1. Pb8S7Se (Cmmm), neutral Pb interstitial, 32-atom cell, from the pure elements: PET-OMat-S (machine-learned potential) formation energy 2.61 eV
2. CaP4 (P21/c, No. 14): HISS calculated band gap 1.39 eV